15R-ZnS [#160], (11-20) slab, 7.6 Å thick layer
functional: DFT (PBEsol)
CBM depth below vacuum: 3.5 eV
measured: ZnS (cubic, F-43m): electron affinity = 3.9 eV (298 K)

ScCoH₃ [#63], (100) slab, 3.4 Å thick layer
functional: HSE06 hybrid DFT
CBM depth below vacuum: 2.2 eV

InGa₅TeSe₅, neutral In-on-Ga antisite defect (site 1 of 5) in a sheet, calculated in a cell of 36 atoms
functional: HSE06 hybrid DFT
remark: doubtful
CBM depth below vacuum: 3.6 eV

Ge₅Si [#12], (001) slab, H-terminated 10.2 Å slab
functional: DFT-LDA
CBM depth below vacuum: 3.7 eV

CaSn2Se3 [C2/m], (010) surface, 12.7 Å film
functional: DFT (PBEsol)
CBM depth below vacuum: 4.4 eV

FrZnAs [#187], (11-20) slab, 6.4 Å thick layer
functional: r2SCAN+SOC
CBM depth below vacuum: 2.3 eV

MgCd₄Se₂Te₃ [#160], (11-20) slab, 6.7 Å thick layer
functional: HSE06 hybrid DFT
CBM depth below vacuum: 3.6 eV

γ-CsPbI₃, (001) slab, 8.8 Å thick layer
functional: r2SCAN meta-GGA
CBM depth below vacuum: 2.9 eV

ordered Cd₀.₂₅Zn₀.₇₅Te [#160], (11-20) slab, 4.4 Å thick layer
functional: r2SCAN meta-GGA
CBM depth below vacuum: 2.9 eV

ReTe2, neutral Te vacancy (site 2 of 4) in a sheet, 36-atom cell
functional: DFT-LDA
remark: doubtful
CBM depth below vacuum: 4.2 eV

TaVMo2O11 [R3m], sheet, 1 layer
functional: HSE03
remark: doubtful
CBM depth below vacuum: 7.3 eV

CdGa₄Bi₄S [#160], (010) slab, 6.6 Å thick layer
functional: r2SCAN meta-GGA
CBM depth below vacuum: 4.1 eV